| Compound | Symmetry | Case | Theory | Remark | Result |
|---|---|---|---|---|---|
| oxygen vacancy near the a-HfO2/a-InGaZnO4 interface | - | 0.5 Å into the amorphous InGaZnO4 from interface 2, total charge +1, reaction: H in the O vacancy → the vacancy + H on a nearby anion | r²SCAN | one path at one site in one model; the products have a lower arrangement; only H's modes are counted; not checked against measurements | ZPE correction to Ea,fwd with ordinary hydrogen (protium) -0.042 eV; ΔZPE of the forward barrier for D -0.030 eV; ZPE correction to the reverse activation energy (H) -0.157 eV; change in reverse barrier height due to zero-point energy, D case -0.111 eV; ZPE(final state) − ZPE(initial state), H isotope 0.115 eV; reaction-energy shift from zero-point motion for ²H 0.081 eV |
| O vacancy in low-density a-InGaZnO4 (density 5.24 g/cm³) | - | 168-atom supercell, sample 2 | HISS + transition-state theory with r2SCAN prefactors | a learned potential made the glass; not checked against measurements | log10 of the defect diffusion coefficient in cm²/s for charge state +2 at 100 °C -23.4; log10 of the defect diffusion coefficient in cm²/s for charge state +2 at 200 °C -18.9; log10 of the defect diffusion coefficient in cm²/s for charge state +2 at 300 °C -16.0; log10 of the defect diffusion coefficient in cm²/s for charge state +2 at 400 °C -13.9 |
| TiSi | Pnma | (101) surface, outer planes as cut: Si/TiSi/Ti/Ti at depths of 0.0/0.4/1.4/1.8 Å, axes: 6.5 × 3.6 × 5.0 Å | rev-vdW-DF2 | not checked against measurements | electron work function 4.8 eV |
| monoclinic CuAl(001) surface | C2/m | outer planes as cut: Al/Al/Cu2/AlCu at depths of 0.0/0.2/1.5/2.8 Å, axes: 12.1 × 4.1 × 6.9 Å | RPBE//rev-vdW-DF2 | not checked against measurements | surface energy (at mid-range chemical potentials) 1.4 J/m^2 |
| gaseous TaCl2 | - | - | ωB97M-V//PBE0-D3(BJ) | a ground state's spin is unsure | energy of the broken-symmetry doublet relative to the quartet 0.9 kJ/mol |
| h-BN | P63/mmc | interstitial P, in the growth that favours it most, with chemical potentials relative to the elements of 0 eV for P | r2SCAN+rVV10 with HSE06 band edges | a lower state may be missing; an unsure finite-size correction; not checked against measurements | E_form at the VBM (q = +3) 2.71 eV; E_form at the VBM (q = +2) 3.01 eV; E_form at the VBM (q = -3) 19.50 eV |
| O(2×2)/Ru(0001) surface with hcp-site O at 1/4 ML coverage | - | C atom (in C2H5; bonded to 3 H and C) of reacted GaEt3 (split into C4H10Ga (on Ru) and C2H5 (on Ru)), surface coverage 0.99 nm⁻² | r2SCAN ΔSCF on r2SCAN+rVV10 geometries | not checked against measurements; other products may be lower | ΔEB(C 1s) relative to C bonded to 3 H and C in GaEt3(g), after adding the adsorbate-free surface's work function Φ -1.38 eV; initial-state part of the C 1s shift (relative to C bonded to 3 H and C in gaseous GaEt3, after adding the adsorbate-free surface's work function) 0.81 eV; final-state (screening) part of the C 1s shift (relative to C bonded to 3 H and C in gaseous GaEt3, after adding the adsorbate-free surface's work function) -2.19 eV |
| Al + Cu system (two neutral atoms in free space) | - | lowest state found, impact parameter b = 0, vs. Ecm | scalar-relativistic ωB97M-V | not checked against measurements | closest-approach distance at 1000 eV 0.4517 Å; closest-approach distance at 3000 eV 0.2995 Å |
| baddeleyite-type HfO2 | - | substitutional carbon on the oxygen site (CO), O site in a shell of 3 Hf, mean radius 2.08 Å, charge states +6 and +5 with net moments of 0 μB and 1 μB respectively | HISS | it has rearranged away from the named sites; one charge is never the lowest (negative U); an unsure charge correction; such values missed their lab check | FWHM at 0 K of the luminescence from electron capture by a centre of charge +6 0.49 eV |
| bare Cu(111) | - | reaction [C4H4N]* + Hf(NMe2)4 → NMe2* + [C4H4N]Hf(NMe2)3* (Hf(NMe2)4 = tetrakis(dimethylamido)hafnium) at a full inhibitor layer of pyrrole (bound by pyrrole → C4H4N* + ½ H2; 4.0 per nm²), 1.48 nm² cell | optB88-vdW//r2SCAN+rVV10 | not checked against measurements; a product has no bond to the surface, and might desorb | energy change of reaction from isolated reactants to adsorbed products -0.48 eV |
| β-Si3N4 | P63/m | Cd on Si's site, net spin 2 μB at charge 0 and 1 μB at charge -1 | HISS + one-dimensional multiphonon theory with HSE06 coupling | the spin is unsure; from an extrapolated curve; near or past the s-wave limit, so it only shows fast capture; such values missed their lab check badly, and real capture can be far faster | σp(T = 300 K) for direct multiphonon capture of a hole at a defect of charge -1 8.2e-13 cm² |
| gas-phase reaction MoOCl4 + Si(NH2)(OSiH3)3 → Mo(NHSi(OSiH3)3)(OH)Cl4 | - | second reactant: a molecular model of an amino group on oxide; surface modeled: silicon oxynitride | PBE0-D3(BJ)//ωB97X-D3(BJ) | not checked against measurements | enthalpy of reaction at 298 K 47.5 kJ/mol |
| (0001)-oriented wurtzite Al0.75Sc0.25N between shorted (110)-oriented tungsten electrodes | - | 8 cation monolayers, alloy ordered with zigzag chains of the minor cation, misfit taken up by straining the bcc W, atomically abrupt interfaces, no domain walls | LDA on r2SCAN+rVV10 geometries | not checked against measurements; the electrode is strained by up to 6.7% | out-of-plane internal field E_int in the film (positive if parallel to the polarization) 4.6 MV/cm |
| tungstenite (WS2) | P6_3/mmc | cobalt at an interstitial site (Co_i) | DD-RSH-CAM | a lower state may be missing; less sure for a partly filled d or f shell; this method missed its lab check | (+1/+2) thermodynamic transition level above the valence band edge 0.46 eV; (+1/+2) thermodynamic transition level below the conduction band edge 1.16 eV; (0/+1) thermodynamic transition level above the valence band edge 1.43 eV; (0/+1) thermodynamic transition level below the conduction band edge 0.19 eV |
| Ge interstitial in a-Ta2N | - | initially placed in the largest voids and relaxed, averaged over sites | r²SCAN | this method missed its lab check; a learned potential made the glass; the glass settled further at some sites; other atoms move most in some hops; single hops understate the barrier to diffusion | single-hop diffusion barrier, easiest hop 2.37 eV; saddle-point solution energy of the lowest-barrier hop vs. bulk Ge 2.02 eV |
| aqueous cleavage of the Ga-O bond of Ga(OH)2(H2O)-OIn(OH)2(H2O) (a cluster model of an oxide of In, Ga, Zn or Sn, such as IGZO or ITO) by HF2⁻ | - | 3 additional explicit H₂O, etchant at 1 mol L⁻¹, path starting with binding of the new group at the metal center | ωB97M-V/SMD//B3LYP-D4 | this method missed its lab check; rough, as its top isn't a saddle; the metal has fewer neighbors than in many solids, so may react far more easily than its film; the metal may hold too few waters; ωB97M-V's barriers on metals are below measured ones; forms with a further bridge, which can be much lower, were left out | contribution of the gas-phase electronic energy to Δ‡G at T = 25 °C -2.2 kJ/mol; continuum solvation contribution to the Gibbs energy of activation at 25 °C 31.5 kJ/mol; vibrational zero-point term in the activation Gibbs energy at T = 25 °C -5.6 kJ/mol; thermal enthalpy contribution to the Gibbs free energy of activation at 25 °C 0.7 kJ/mol; −TΔS‡ at 25 °C -4.2 kJ/mol |